DFT results

Q: What does r2SCAN+rVV10 give for Mg(NH₃)₂Br₂ (Pnma) (remark: without LO-TO splitting)?
A: The maximum zone-center phonon frequency (no LO-TO splitting) is 3521 cm-1.